First-principles data

DD-PBE0 on HSE06 geometries gives substitutional Se on the O site in monoclinic zirconium dioxide (#14) (charge state -1, total spin 1/2, O site with CN = 3 (avg. O–Zr 2.09 Å), point group ≈ C1) a spin population summed over all O atoms of 0.28 electrons, a spin population summed over all Se atoms of 0.01 electrons and a spin population summed over all Zr atoms of 0.71 electrons.